{"formula": "vacancy-compensated Sr-doped Pca2₁ ZrO2, Sr on 6.25% of cation sites and vacancies on 3.12% of O sites", "case": "(111) film at 0% biaxial strain, one quasi-random Zr30Sr2O62 cell, uniform polarization reversal with oxygen crossing the cation planes, through Pbcm", "xc": "HSE06 on r2SCAN+rVV10 geometries", "remark": "not checked against measurements", "ferroelectric switching barrier [meV per formula unit]": 144.1}